First-principles data

Within HSE, Mg2Hg4S2TeSe3 [Cm, no. 8] is found to have a calculated band gap of 0.47 eV.
Within HSE, Zr3Ir2RhAl3 [P-62m, no. 189] is found to have a calculated band gap of 0.00 eV.
Within r²SCAN, the (11-20) surface of Ga3Al2P4Sb [R3m] (5.9 Å film) is found to have a calculated band gap of 0.44 eV.
When bulk Al2O3 (sapphire, R-3c) is measured, the band gap is 8.86 eV (perpendicular orientation). Within HSEsol, the (010) facet of aluminum oxide (Al2O3) [C2/c, no. 15] (t_film = 5.7 Å) is found to have a calculated band gap of 5.06 eV.
BaIn4Ge2 (001) [P4_2/mnm, no. 136] (t_film = 11.2 Å) was studied in HSE, where its calculated band gap equals 0.00 eV.
Within HSE, TaCoNiAl (110) [F-43m, no. 216] (t_film = 6.3 Å) is found to have a calculated band gap of 0.00 eV.
Th2NBiO (100) [I-4m2, no. 119] (t_film = 4.1 Å) was studied in r²SCAN, where its calculated band gap equals 0.53 eV.
Within HSE06+D3, AgSeSTaO7 [Ama2, no. 40] is found to have a calculated band gap of 3.88 eV.
Within DFT-LDA, Ta2Co2Al [P4/mbm] is found to have a calculated band gap of 0.00 eV.
Within HSE, Ba4PdCuZn2 (11-20) [P-6m2, no. 187] (t_film = 4.5 Å) is found to have a calculated band gap of 0.00 eV.
Within HSE, HfZrCTe [P-3m1, no. 164] is found to have a calculated band gap of 0.00 eV.
ordered Mg0.5Cd0.5O (100) [Pmmn, no. 59] (t_film = 9.4 Å) was studied in HISS, where its calculated band gap equals 2.32 eV.
Within GGA-PBEsol, Y3PdAl3Si2 [P-62m, no. 189] is found to have a calculated band gap of 0.00 eV.
In the lab, bulk TiO2 (anatase, I41/amd) shows a band gap of 3.2 eV (bulk value). The (101) surface of anatase TiO2 [I41/amd] (3.5 Å film) was studied in HSE12s, where its calculated band gap equals 5.20 eV.
Within GGA-PBEsol, YHfSb [P4/nmm, no. 129] is found to have a calculated band gap of 0.00 eV.
LuCuAl (10-10) [P-62m, no. 189] (t_film = 18.1 Å) was studied in HSE, where its calculated band gap equals 0.00 eV.
Measurements on bulk ThC (Fm-3m) find a band gap of 0 eV (a metal, no gap). Within HSE, NaCl-type thorium monocarbide (001) (t_film = 10.6 Å) is found to have a calculated band gap of 0.00 eV.
Within HSE, CaZrIr2 (110) [P4/mmm, no. 123] (t_film = 6.8 Å) is found to have a calculated band gap of 0.00 eV.
Within HSE, a (101) film of MoSi2 (about 12 Å thick, with Al for the outermost Si) is found to have a calculated band gap of 0.00 eV.
Zn2HgS3 [P1, no. 1] was studied in DD-r2SCANH, where its calculated band gap equals 1.86 eV.
The (110) surface of Ti3RhZn2 [P4mm] (6.6 Å film) was studied in BLYP, where its calculated band gap equals 0.00 eV.
Within HSE, HfSiC2 (010) [Pmc2_1, no. 26] (t_film = 12.4 Å) is found to have a calculated band gap of 0.95 eV.
ZrNbSb [Pnma] was studied in HSEsol, where its calculated band gap equals 0.00 eV.
Within r²SCAN, ullmannite-type IrSbSe (001) (t_film = 6.2 Å) is found to have a calculated band gap of 0.48 eV.